Computed values

With B3LYP-D4/C-PCM, we obtain for the second intermediate in the aqueous cleavage of the Ge-N bond of Ge(OH)3-NHGeH3 (a cluster model of germanium oxynitride) by H2O2 (keeping its O-O bond) (3 further explicit waters, etchant at 1 mol/L, associative path; at this point: adduct) a Ge–N distance to the leaving group of 2.022 Å.